Calculated properties

Calculations on a (10-11) film of Co2PtNi2 (about 9 Å thick (on the ordered crystal's own axes), with Fe for the outermost Co) with r2SCAN meta-GGA yield a DOS within ~0.2 eV of E_F of 0.946 states/eV per atom, a spin polarisation of the electronic states near the Fermi level of -66.01 % and a largest on-site spin moment of 3.184 Bohr magnetons.

With mTASK, we obtain for GaNi4Zr2Sb in P-3m1 a DOS within ~0.2 eV of E_F of 0.468 states/eV per atom.

Calculations on the (110) surface of Ta3Nb4Rh in P4/mmm (6.9 Å film) with HSE06 hybrid DFT yield a DOS within ~0.2 eV of E_F of 0.985 states/eV per atom.

Calculations on the AlNiTi2(100) surface in I4/mmm (10.3-Å-thick slab) with HSEsol yield a DOS within ~0.2 eV of E_F of 0.585 states/eV per atom.

Calculations on the Nb3Ti7(010) surface in C2/m (9.2-Å-thick slab) with DFT (PBEsol) yield a DOS within ~0.2 eV of E_F of 1.701 states/eV per atom.

Calculations on the MoTiC(11-20) surface in R3m (9.1-Å-thick slab) with MS-PBEl (remark: doubtful: the cells may differ in a second way, such as a distortion that only some of them made, so their differences needn't come from the stated change) yield a DOS within ~0.2 eV of E_F of 0.715 states/eV per atom.

With HISS, we obtain for the (10-10) surface of Mg3RuPd2Sn3 in P-62m (6.6 Å film) a DOS within ~0.2 eV of E_F of 0.429 states/eV per atom.

With SOGGA, we obtain for the (110) surface of Co2Pt2Cu in Imm2 (4.3 Å film) a DOS within ~0.2 eV of E_F of 1.028 states/eV per atom, a spin polarisation of the electronic states near the Fermi level of -63.27 % and a largest on-site spin moment of 1.909 Bohr magnetons.

Calculations on the In5Au3Sb(100) surface in Imm2 (9.3-Å-thick slab) with DFT-LDA yield a DOS within ~0.2 eV of E_F of 0.407 states/eV per atom.

With HSE06 hybrid DFT, we obtain for a (001) surface slab of Al5Ni2 (thickness: approx. 10 Å) a DOS within ~0.2 eV of E_F of 0.289 states/eV per atom.

With GAM, we obtain for In3PdCa3Ge2 in P-62m a DOS within ~0.2 eV of E_F of 0.280 states/eV per atom.

Calculations on the (10-10) surface of RuCu2Al6 in P-3m1 (10.5 Å film) with r2SCAN meta-GGA yield a DOS within ~0.2 eV of E_F of 0.429 states/eV per atom.